crystal & system & functional & remark & result \\
\hline
Rh_4 cluster on the clean Ti-terminated TiN(111) surface & most stable configuration found, no reaction with the surface & r²SCAN+rVV10 & this method missed its lab check; a larger cell may hold a lower, longer shape; the slab's magnetism may be an artefact & E/atom above the bulk metal -0.59 eV; E$_{b}$ = (E$_{slab}$ + n E$_{atom}$ − E$_{cluster}$/slab)/n 6.38 eV; ΔE of fission into supported clusters of size 2 and 2 0.45 eV \\
4-atom Ru cluster on hydroxylated α-Al$_{2}$O$_{3}$(0001), with 15.3 bridging OH per nm² & most stable configuration found, no reaction with the surface & rev-vdW-DF2 & the same calculation in r2SCAN+rVV10 missed its lab check & E/atom above the bulk metal 3.45 eV; E$_{b}$ = (E$_{slab}$ + n E$_{atom}$ − E$_{cluster}$/slab)/n 3.71 eV; ΔE of fission into supported clusters of size 2 and 2 3.90 eV \\
Ni_6 supported on CH$_{3}$-passivated Si(111), every top-layer Si atom capped by a single CH$_{3}$ & most stable configuration found, no reaction with the surface & r²SCAN+rVV10 & this method missed its lab check; may include a change of the surface itself; an atom lies within the surface; a larger cell may hold a lower, longer shape; rests on an intact structure that is metastable against reacting with the surface; the flat form isn't level & E/atom above the bulk metal 0.99 eV; E$_{b}$ = (E$_{slab}$ + n E$_{atom}$ − E$_{cluster}$/slab)/n 3.86 eV; ΔE of fission into supported clusters of size 4 and 2 0.74 eV; ΔE of fission into supported clusters of size 3 and 3 -2.00 eV \\
supported W2 cluster on CH$_{3}$-modified SiO$_{2}$(101) (α-cristobalite phase, Si-CH$_{3}$ density 4.9 nm⁻²) & most stable configuration found, no reaction with the surface & GGA-PBEsol & the same calculation in r2SCAN+rVV10 missed its lab check & E/atom above the bulk metal 6.12 eV; E$_{b}$ = (E$_{slab}$ + n E$_{atom}$ − E$_{cluster}$/slab)/n 3.02 eV \\
Cu(111)-supported Pd2 cluster & most stable configuration found, no reaction with the surface & RPBE & the same calculation in r2SCAN+rVV10 missed its lab check; this method wrongly makes the bulk metal magnetic & E/atom above the bulk metal 0.44 eV \\
a 5-atom Fe cluster on bare monoclinic HfO2(-111) & lowest form found, unreacted with the surface & rev-vdW-DF2 & the same calculation in r2SCAN+rVV10 missed its lab check & E/atom above the bulk metal 1.72 eV; E$_{b}$ = (E$_{slab}$ + n E$_{atom}$ − E$_{cluster}$/slab)/n 3.31 eV; ΔE of fission into supported clusters of size 3 and 2 2.52 eV \\
Co5 cluster adsorbed on the bare (100) surface of distorted cubic TaN & most stable configuration found, no reaction with the surface & r²SCAN+rVV10 & this method missed its lab check; the slab's magnetism may be an artefact; a soft, vacancy-free slab, unlike the real crystal; the reference is hcp Co, though this method puts fcc lower & E/atom above the bulk metal 1.22 eV \\
a 6-atom Ru cluster on a free monolayer of MoS2, with one top S in 16 missing & lowest form found, unreacted with the surface & GGA-PBEsol & the same calculation in r2SCAN+rVV10 missed its lab check & E/atom above the bulk metal 2.17 eV; E$_{b}$ = (E$_{slab}$ + n E$_{atom}$ − E$_{cluster}$/slab)/n 5.60 eV \\
W(110)-supported Pd2 cluster & most stable configuration found, no reaction with the surface & RPBE & the same calculation in r2SCAN+rVV10 missed its lab check; this method wrongly makes the bulk metal magnetic & E/atom above the bulk metal -0.89 eV \\
W5 cluster adsorbed on monolayer WSe$_{2}$ & most stable configuration found, no reaction with the surface & rev-vdW-DF2 & the same calculation in r2SCAN+rVV10 missed its lab check & E/atom above the bulk metal 3.55 eV; E$_{b}$ = (E$_{slab}$ + n E$_{atom}$ − E$_{cluster}$/slab)/n 5.18 eV \\
4-atom iridium cluster supported on β-Si$_{3}$N$_{4}$(10-10) bearing 4.5 NH$_{2}$ and 4.5 NH per square nanometre & most stable configuration found, no reaction with the surface & GGA-PBEsol & the same calculation in r2SCAN+rVV10 missed its lab check; may include a change of the surface itself; an atom lies within the surface; rests on an intact structure that is metastable against reacting with the surface & E/atom above the bulk metal 3.03 eV; E$_{b}$ = (E$_{slab}$ + n E$_{atom}$ − E$_{cluster}$/slab)/n 5.35 eV; ΔE of fission into supported clusters of size 2 and 2 4.77 eV \\
a 2-atom Pd cluster on Ru(0001) & lowest form found, unreacted with the surface & r²SCAN+rVV10 & this method missed its lab check; this method wrongly makes the bulk metal magnetic & E/atom above the bulk metal 0.22 eV \\
supported Ru4 cluster on the bare (10-10) facet of ZnO in the wurtzite (B4) structure & most stable configuration found, no reaction with the surface & rev-vdW-DF2 & the same calculation in r2SCAN+rVV10 missed its lab check; its magnetic state differs between methods & E/atom above the bulk metal 2.70 eV; E$_{b}$ = (E$_{slab}$ + n E$_{atom}$ − E$_{cluster}$/slab)/n 4.46 eV \\
a 4-atom Mo cluster on monolayer MoTe2 & lowest form found, unreacted with the surface & rev-vdW-DF2 & the same calculation in r2SCAN+rVV10 missed its lab check & E/atom above the bulk metal 3.08 eV; E$_{b}$ = (E$_{slab}$ + n E$_{atom}$ − E$_{cluster}$/slab)/n 3.68 eV \\
2-atom Pd cluster on bare NiSi(010), in the setting Pnma, whose b is the shortest axis & lowest-energy configuration found, surface reaction allowed & RPBE & the same calculation in r2SCAN+rVV10 missed its lab check; may include a change of the surface itself; it reacts with the surface, and a lower structure may well be missing; this method wrongly makes the bulk metal magnetic; the thin slab distorts; the surface is metastable, as it has a lower form & E/atom above the bulk metal -0.95 eV \\
Au6 adsorbed on single-layer 1T-HfS$_{2}$ & most stable configuration found, no reaction with the surface & r²SCAN+rVV10 & this method missed its lab check & E/atom above the bulk metal 1.31 eV; E$_{b}$ = (E$_{slab}$ + n E$_{atom}$ − E$_{cluster}$/slab)/n 2.51 eV; ΔE of fission into supported clusters of size 4 and 2 1.79 eV; ΔE of fission into supported clusters of size 3 and 3 1.64 eV \\